hexagonal GaN, C<sub>N</sub>–Cd<sub>Ga</sub> center by DFT (r2SCAN) => binding energy (positive if they attract) (C_N(+1) + Cd_Ga(+1) → C_N–Cd_Ga(+2)) 1.77 eV, binding energy (positive if they attract) (C_N(0) + Cd_Ga(-1) → C_N–Cd_Ga(-1)) 0.52 eV, binding energy (positive if they attract) (C_N(-1) + Cd_Ga(-1) → C_N–Cd_Ga(-2)) -0.85 eV
monoclinic HfO2 in P21/c, Ca on Hf's site next to Ca on Hf's site by DFT (r2SCAN) (remark: the host may rearrange around Ca_Hf–Ca_Hf(-1); the host may rearrange around Ca_Hf(0)) => binding energy (positive if they attract) (Ca_Hf(-1) + Ca_Hf(0) → Ca_Hf–Ca_Hf(-1)) 1.05 eV
monoclinic ZrO2 in P21/c, Nb on Zr's site next to interstitial O by DFT (r2SCAN) (remark: Nb_Zr–O_i(-3) is lower with its parts further apart; the host may rearrange around Nb_Zr–O_i(-3)) => binding energy (positive if they attract) (Nb_Zr(-1) + O_i(-2) → Nb_Zr–O_i(-3)) -0.03 eV
β-Ga2O3 in C2/m, In on Ga's site next to S on O's site by hybrid DFT (HSE06) (remark: In_Ga–S_O(+4) may not be converged; S_O(+4) may not be converged; the host may rearrange around S_O(+4)) => binding energy (positive if they attract) (In_Ga(0) + S_O(+4) → In_Ga–S_O(+4)) -0.17 eV